First-principles data

At the RPBE//rev-vdW-DF2 level, CHC(C)OH* → CHC(C)O* + H* on Ir(211) shows an activation barrier from the adsorbed reactant of 0.73 eV.
According to LAK ΔSCF on r²SCAN geometries, an In atom (with a share of the trapped electrons; neighbours O at 2.07, 2.19 and 2.23 Å; nearest metal In at 2.93 Å; 2.23 Å from the defect) at an O vacancy holding one H (charge -1; as H on metal; the missing O was bonded to 3 In and 1 Ga; nearest metals Ga at 2.0 Å, In at 2.2 Å, In at 2.3 Å, In at 2.7 Å and In at 3.0 Å) in amorphous InGaZnO4 of low density (5.53 g/cm³) (remark: not checked against measurements; a learned potential made the glass; metals trap two of the electrons, and in HSE06 such forms are almost never as stable as charge +1; without the cell's charged background, about 0.2 eV higher per unit of positive charge) has a core-level In 3d binding-energy shift (relative to its element's mean in the defect-free film) of 0.02 eV.
At the PBE0-D3(BJ)//ωB97X-D3(BJ) level, gaseous IrOI2 (name: diiodooxoiridium) (remark: not checked against measurements) shows a vertical ionization energy of 8.82 eV and an adiabatic electron affinity of 2.83 eV.
According to r²SCAN+rVV10, the ligand transfer F* + BCl3 → Cl* + BFCl2, which hands Cl to a top Si atom (originally bonded to 3 O and 1 F) on α-cristobalite SiO₂(101) at a surface fluorine density of 4.9 nm⁻² (1.63 nm² cell) has a Cl-Si distance at the transition state (a bond that the reaction forms) of 2.30 Å, a B-F distance at the transition state (a bond that the reaction forms) of 1.51 Å, a B-Cl distance at the transition state (a bond that the reaction breaks) of 1.98 Å, a F-Si distance at the transition state (a bond that the reaction breaks) of 1.89 Å and a lower bound on the transition state's imaginary frequency of 99 cm-1.
At the ωB97M-V/SMD//B3LYP-D4 level, the aqueous cleavage of the Si-O bond of SiF-O at a corner of the cage Si4O6, whose other corners bear H (a cluster model of SiO2) by HF2⁻ (3 further explicit waters, etchant at 1 mol/L, associative path) (remark: this method missed its lab check) shows a Gibbs energy of the reactant complex relative to the separated reactants (25 °C) of 30.5 kJ/mol, a Gibbs energy of the first transition state relative to the separated reactants (Si-F forms, 25 °C) of 33.2 kJ/mol, a Gibbs energy of the first intermediate relative to the separated reactants (adduct, 25 °C) of -9.6 kJ/mol, a Gibbs energy of the second transition state relative to the separated reactants (Si-F forms and H transfer, 25 °C) of -2.5 kJ/mol, a Gibbs energy of the second intermediate relative to the separated reactants (adduct, 25 °C) of -34.0 kJ/mol and a Gibbs energy of the product complex relative to the separated reactants (25 °C) of -88.3 kJ/mol.
At the rev-vdW-DF2 level, an adlayer of NO on Sc/Si-terminated ScSi(010) (axes c < a < b) (1.16 nm² cell) (remark: at best metastable in rev-vdW-DF2) shows a work function (0.9 per nm²) of 3.21 eV and a mean Bader charge per adsorbate (0.9 per nm²) of -2.16 e.
At the HSE06-D3(BJ)//r²SCAN+rVV10 level, the reaction O-H* + SiCl4 → O-SiCl3* + HCl (first ligand exchange) on hydroxylated monoclinic HfO₂(-111) with 2.3×10¹⁴ cm⁻² terminal and 2.3×10¹⁴ cm⁻² bridging OH groups (1.31 nm² cell) (remark: not checked against measurements) shows a reaction energy (from the separated reactants to the separated products) of -1.54 eV, a reaction energy (from the separated reactants to the adsorbed products, before desorption) of -1.92 eV and a desorption energy of the gaseous product of 0.39 eV.
At the harmonic transition-state theory on rev-vdW-DF2 level, the reaction Ru(cymene)(chd)* + O* → Ru(cyclo[CH2CHCHCHCHCH])(cymene)* + OH* on Ru(10-15) (chd: 1,3-cyclohexadiene, cymene: p-cymene) (remark: this method missed its lab check on barriers; the barrier may be far too high, as the path may not begin at the reactant's lowest pose) shows a log10 of the forward rate constant in s⁻¹ (200 °C, per site at unit coverages) of 0.1, a log10 of the forward rate constant in s⁻¹ (300 °C, per site at unit coverages) of 2.3, a log10 of the forward rate constant in s⁻¹ (400 °C, per site at unit coverages) of 3.9 and a log10 of the backward rate constant in s⁻¹ (300 °C, per site at unit coverages) of 0.5.
According to LAK on r²SCAN geometries, an O atom (bonded to 3 Ga; 3.15 Å from the defect) at an O vacancy holding two H (charge 0; as two H on metals; the missing O was bonded to 3 Ga; nearest metals Ga at 1.7 Å, Ga at 1.9 Å, Ga at 2.1 Å, Ga at 2.9 Å and Ga at 3.2 Å) in glassy Ga₂O₃ (remark: such values missed their lab check; a learned potential made the glass) has a quadrupole coupling C_Q of ¹⁷O of 5.96 MHz.
According to r²SCAN-D4/SMD//B3LYP-D4, the breaking of the Si-O bond in a cluster model of SiO₂, Si(OSiH₃)₃-OH, on reaction with H₂F₃⁻ in the aqueous phase (3 further explicit waters, etchant at 1 mol/L, associative path) (remark: this method missed its lab check; the change with temperature is unreliable) has a log10 of the Eyring rate per bond in s⁻¹ (80 °C, 1 mol/L of etchant) of 4.2.
According to transition-state theory on r²SCAN+rVV10, tetrakis(dimethylamido)hafnium adsorbed on a full inhibitor layer of iodoethane (bound by EtI → C2H4* + I* + ½ H2; 2.7 per nm²) on bare W(110) (1.48 nm² cell) (remark: not checked against measurements; with estimated vibrations) has a Arrhenius activation energy of molecular desorption (250 °C) of 0.70 eV, a log10 of the prefactor of molecular desorption in s⁻¹ (250 °C) of 19.1, a log10 of the rate constant of molecular desorption in s⁻¹ (150 °C) of 10.7 and a log10 of the rate constant of molecular desorption in s⁻¹ (250 °C) of 12.3.
At the RPBE//rev-vdW-DF2 level, the reaction CHCHCCH* → CHCCHC* + H* on Cu(111) (remark: not checked against measurements) shows a reaction energy (each species adsorbed separately) of 1.10 eV.
At the ωB97M-V/SMD//B3LYP-D4 level, the aqueous cleavage of the Si-N bond of Si(CH3)2(NH2)-NHSiH3 (a cluster model of SiCN) by HF with H3O⁺ (3 further explicit waters, etchant at 1 mol/L, its parts already together, associative path) (remark: this method missed its lab check; ωB97M-V's Si-N barriers are far below those from measured etch rates) shows a gas-phase electronic part of the Gibbs energy barrier at 25 °C of 27.2 kJ/mol, a continuum solvation part of the Gibbs energy barrier at 25 °C of -7.1 kJ/mol, a zero-point part of the Gibbs energy barrier at 25 °C of 1.3 kJ/mol, a thermal enthalpy part of the Gibbs energy barrier at 25 °C of -5.1 kJ/mol and an entropic (-TΔS) part of the Gibbs energy barrier at 25 °C of 10.9 kJ/mol.
According to RPBE//r²SCAN+rVV10, the reaction HF(g) → HF(surface, split or whole) on HF adsorbed at 4.5 nm⁻² on fluorinated bixbyite In₂O₃(111) bearing 3.4 bridge-bonded F per nm² (1.78 nm² cell) (remark: not checked against measurements; a rebuilt layer, which a real surface needn't reach) has a mean reaction energy (from zero up to this coverage) of -0.64 eV and a mean reaction energy (from 3.4 per nm² up to this coverage) of -0.65 eV.
According to r2SCAN, an O vacancy that has trapped two H in amorphous In–Ga–Zn oxide of composition In:Ga:Zn = 2:1:1 (8 sampled sites that can trap electrons, Fermi level at the conduction band minimum) (remark: a learned potential made the glass; not checked against measurements) has a share of sites whose stable charge is +2 of 100 %.
According to ωB97M-V//ωB97X-D3(BJ), the gas-phase dissociation VCl3(SMe)⁺ → VCl2(SMe)⁺ (rearranged) + Cl (remark: not checked against measurements) has a dissociation energy at 0 K of 2.88 eV.